Simulation summary

compound  symmetry  method  calculated band gap [eV]
Cl2O2U  Pnma  r2SCAN+rVV10  2.2
AsMgNa  P4/nmm  DFT (PBE)  0.9
ScC2O4Br3  C2/m  DFT (r2SCAN)  3.4
Cl4TeTl2  P4/mmm  hybrid DFT (HSE06)  2.0
F5Sb  P6_3/mmc  r2SCAN+rVV10  5.1
Bi4Pt3Th3  R3m  hybrid DFT (HSE06)  0.2
HgLiSe2Tl  I-4m2  r2SCAN+rVV10  1.2
Cr2MnO6  P-31m  r2SCAN+U  0.0